Calculated properties

rev-vdW-DF2 run on bilayer of H-WSTe (Te-W-S from the bottom) on H-WSTe (S-W-Te from the bottom) in AbA AbA stacking, sites lettered from the bottom, anions in capitals (remark: not checked against measurements; sensitive to the choice of valence shells) finished: relative energy with respect to AbA BcB stacking = 67.57 meV per unit cell, vertical distance between the nearest atomic planes of adjacent layers = 4.169 Å